Calculated properties

When Mg on Al's site in θ-Al2O3 (C2/m) (charge 0, spin 1/2, on the Al site with 6 O at a mean 1.93 Å, about C1 symmetry, nucleus: Al with 4 O at 1.73 to 1.83 Å, 1.83 Å from the atom with the most spin) is calculated with r²SCAN on HSE06 geometries (remark: HSE06, which gave the structure, may spread the hole too far; the isotropic part lacks core polarization), the isotropic ²⁷Al hyperfine coupling a is -18.8 MHz and the axial ²⁷Al hyperfine coupling b (A∥ = a + 2b) is 0.73 MHz.